DFT results

compound & space group & method & P K-edge XANES first-peak cross section (BSE) [Mb] \\
\hline
PClF$_2$ & #11 & the Bethe-Salpeter equation for an X-ray absorption spectrum (on r2SCAN's bands) & 1.222 \\